crystal & space group & system & method & remark & surface formation energy [J m⁻²] \\
\hline
Rb$_{4}$TiO$_{4}$ & No. 15 & (11-1) slab & r2SCAN & - & 0.38 \\
Gd2Ti2O7 & Fd-3m & (110) surface & r2SCAN & - & 1.24 \\
Ta$_{2}$ReAu$_{2}$ & No. 139 & (112) slab & r2SCAN+rVV10 & - & 2.30 \\
Sr$_{2}$La$_{2}$O$_{5}$ & No. 166 & (10-17) slab & r2SCAN+rVV10 & perhaps lowered by a distortion & 1.25 \\
YZrB4 & P6/mmm & (10-12) surface & r2SCAN & - & 2.37 \\
MgTaIrZn & F-43m & (210) surface & r2SCAN & may be polar & 2.11 \\
HfNi & Pnma & (101) surface, no spin & r2SCAN & - & 2.00 \\
MnSn2 & I4/mcm & (110) surface & r2SCAN & - & 0.68 \\
Hf$_{4}$ReOs$_{3}$ & No. 229 & (110) slab & r2SCAN+rVV10 & - & 3.25 \\
KNa11BiNb3O16 & Cm & (010) surface & r2SCAN & - & 0.92 \\
Ba24HgHf5O34(O2) & P1 & (10-1) surface & r2SCAN & perhaps lowered by a distortion & 0.69 \\
sulfur(IV) oxide & No. 41 & (100) slab & r2SCAN & - & 0.07 \\
Cu$_{2}$CdGe$_{3}$S$_{8}$ & No. 5 & (100) slab & r2SCAN & - & 0.33 \\
zinc titanium nitride & No. 115 & (100) slab & r2SCAN & may be polar & 2.33 \\
Mg$_{2}$CdS$_{3}$ & No. 164 & (10-11) slab & r2SCAN & - & 0.61 \\
K$_{2}$CuVSe$_{4}$ & No. 70 & (011) slab & r2SCAN+rVV10 & - & 0.26 \\
Pa$_{2}$C & No. 164 & (01-13) slab & r2SCAN & - & 1.30 \\
KSrCa$_{3}$Co$_{8}$GaGe$_{7}$ & No. 107 & (001) slab & r2SCAN+rVV10 & - & 0.25 \\
B2SO6 & Ibam & (010) surface & r2SCAN+rVV10 & - & 0.39 \\
(CO$_{2}$)(SO$_{2}$F$_{2}$) & No. 35 & (011) slab & r2SCAN+rVV10 & - & 0.13 \\
Nb$_{3}$N & No. 62 & (210) slab & r2SCAN & - & 2.40 \\
CsLiCdSe$_{2}$ & No. 119 & (001) slab & r2SCAN+rVV10 & - & 0.36 \\
Sr$_{2}$ScAlO$_{5}$ & No. 46 & (211) slab & r2SCAN & - & 1.34 \\
calcium monotelluride & No. 194 & (10-10) slab & r2SCAN+rVV10 & - & 0.66 \\